DFT results

crystal & space group & method & shear modulus (Hill average) [GPa] & Young's modulus (Hill average) [GPa] & highest zone-centre vibration of the computed cell [cm⁻¹] & Poisson's ratio (Hill average) & longitudinal speed of sound in a polycrystal [km/s] & transverse speed of sound in a polycrystal [km/s] \\
\hline
monoclinic CuAu$_{2}$Ag$_{7}$ & Pm & PET-OMat-S (machine-learned potential) & 20.23 & 56.75 & 172.1 & 0.403 & 3.263 & 1.318 \\